## Ru on the Ni site at the (110) twin boundary in MnP-type NiSi, 1.47 solute atoms per nm²
r2SCAN + Landauer transport results
remark: this method missed its lab check on pure metals' clean boundaries; may not be converged
Δγ_GB (specific resistance change from the clean GB): 0.26 fΩ m²
resistance–area product (RA): 1.43 fΩ m²
average electron reflection coefficient: 46.4 %
Landauer conductance per unit area: 0.3246 ×10¹⁵ S/m²

## C in the core of the Σ13 (431)[-111] STGB in FCC Cu, interstitial, 1.02 solute atoms per nm²
PBEsol + Landauer transport results
remark: the same calculation in r2SCAN missed its lab check on pure metals' clean boundaries; the solute changed the boundary's structure; may not be converged
Δγ_GB (specific resistance change from the clean GB): 0.113 fΩ m²
resistance–area product (RA): 0.254 fΩ m²
average electron reflection coefficient: 22.7 %
Landauer conductance per unit area: 0.8947 ×10¹⁵ S/m²

## N at the Σ13 (431)[-111] symmetric tilt grain boundary in bcc Mo, interstitial, 0.99 solute atoms per nm²
r2SCAN + Landauer transport results
remark: this method missed its lab check on pure metals' clean boundaries; may not be converged
Δγ_GB (specific resistance change from the clean GB): 0.013 fΩ m²
resistance–area product (RA): 0.824 fΩ m²
average electron reflection coefficient: 49.4 %
Landauer conductance per unit area: 0.5997 ×10¹⁵ S/m²

## Si at the (10-13)[1-210] symmetric tilt boundary in hexagonal close-packed Ru, substituting for Ru, 1.5 solute atoms per nm²
r2SCAN + Landauer transport results
remark: this method missed its lab check on pure metals' clean boundaries; may not be converged
Δγ_GB (specific resistance change from the clean GB): 0.086 fΩ m²
resistance–area product (RA): 0.405 fΩ m²
average electron reflection coefficient: 41.6 %
Landauer conductance per unit area: 1.029 ×10¹⁵ S/m²

## CsCl-type NiAl Σ3 (111)[1-10] symmetric tilt boundary with interstitial F, 3.52 solute atoms per nm²
LAK + Landauer transport results
remark: the same calculation in r2SCAN missed its lab check on pure metals' clean boundaries; the solute changed the boundary's structure; may not be converged
Δγ_GB (specific resistance change from the clean GB): 0.597 fΩ m²
resistance–area product (RA): 1.31 fΩ m²
average electron reflection coefficient: 58.6 %
Landauer conductance per unit area: 0.4460 ×10¹⁵ S/m²

## Cl at the Σ5 (210)[001] symmetric tilt grain boundary in fcc Ir, substituting for Ir, 3.03 solute atoms per nm²
LAK + Landauer transport results
remark: the same calculation in r2SCAN missed its lab check on pure metals' clean boundaries
Δγ_GB (specific resistance change from the clean GB): 0.146 fΩ m²
resistance–area product (RA): 0.633 fΩ m²
average electron reflection coefficient: 56.1 %
Landauer conductance per unit area: 0.8860 ×10¹⁵ S/m²

## F at the asymmetric 52.2° grain boundary (3 -4 0)/(2 -11 10) (Σ75) in fcc Rh, lowest arrangement found, 3.69 solute atoms per nm²
PBEsol + Landauer transport results
remark: the same calculation in r2SCAN missed its lab check on pure metals' clean boundaries; the solute changed the boundary's structure
Δγ_GB (specific resistance change from the clean GB): 0.12 fΩ m²
resistance–area product (RA): 0.544 fΩ m²
1 − T̄ for electrons incident from the (3 -4 0) grain (T̄ = mean transmission probability): 56.0 %
1 − T̄ for electrons incident from the (2 -11 10) grain (T̄ = mean transmission probability): 55.5 %
Landauer conductance per unit area: 1.025 ×10¹⁵ S/m²

## Cu substituting for Mo at the (112)[1-10] symmetric tilt grain boundary in C11b MoSi2, 2.44 solute atoms per nm²
LAK + Landauer transport results
remark: the same calculation in r2SCAN missed its lab check on pure metals' clean boundaries; the functionals differ widely on the added resistance; may not be converged; sensitive to the cell, as the crystal has few channels
Δγ_GB (specific resistance change from the clean GB): 8.4 fΩ m²
resistance–area product (RA): 24.8 fΩ m²
average electron reflection coefficient: 74.3 %
Landauer conductance per unit area: 0.02993 ×10¹⁵ S/m²

## interstitial O at the asymmetric 61.9° grain boundary (1 -5 5)/(-7 -1 1) (Σ17) in fluorite CoSi2, site ranked 55 of 77 from the most stable by a learned potential, 0.99 solute atoms per nm²
r2SCAN + Landauer transport results
remark: this method missed its lab check on pure metals' clean boundaries; may depend on the cell's size; without spin, though a magnetic state lies lower; may not be converged
Δγ_GB (specific resistance change from the clean GB): 0.39 fΩ m²
resistance–area product (RA): 3.36 fΩ m²
1 − T̄ for electrons incident from the (1 -5 5) grain (T̄ = mean transmission probability): 72.9 %
1 − T̄ for electrons incident from the (-7 -1 1) grain (T̄ = mean transmission probability): 72.6 %
Landauer conductance per unit area: 0.2168 ×10¹⁵ S/m²

## RuAl (CsCl structure) Σ3 (112)[1-10] STGB containing Si substituted for Al, 1.15 solute atoms per nm²
LAK + Landauer transport results
remark: the same calculation in r2SCAN missed its lab check on pure metals' clean boundaries; the solute hardly binds there; the solute's site lies off the boundary plane; may not be converged
Δγ_GB (specific resistance change from the clean GB): 0.010 fΩ m²
resistance–area product (RA): 0.707 fΩ m²
average electron reflection coefficient: 49.1 %
Landauer conductance per unit area: 0.6940 ×10¹⁵ S/m²

## Mg substituting for Sc at the Σ5 (210)[001] symmetric tilt grain boundary in L12 Al3Sc, 2.68 solute atoms per nm²
LAK + Landauer transport results
remark: the same calculation in r2SCAN missed its lab check on pure metals' clean boundaries; may not be converged
Δγ_GB (specific resistance change from the clean GB): 0.69 fΩ m²
resistance–area product (RA): 2.25 fΩ m²
average electron reflection coefficient: 56.4 %
Landauer conductance per unit area: 0.2503 ×10¹⁵ S/m²

## bcc W bicrystal containing interstitial O at an asymmetric Σ75 boundary, (3 -4 0)∥(2 -11 10), misoriented by 52.2°, site ranked 15 of 117 from the most stable by a learned potential, 0.66 solute atoms per nm²
r2SCAN + Landauer transport results
remark: this method missed its lab check on pure metals' clean boundaries
Δγ_GB (specific resistance change from the clean GB): 0.006 fΩ m²
resistance–area product (RA): 1.63 fΩ m²
1 − T̄ for electrons incident from the (3 -4 0) grain (T̄ = mean transmission probability): 56.9 %
1 − T̄ for electrons incident from the (2 -11 10) grain (T̄ = mean transmission probability): 57.3 %
Landauer conductance per unit area: 0.3499 ×10¹⁵ S/m²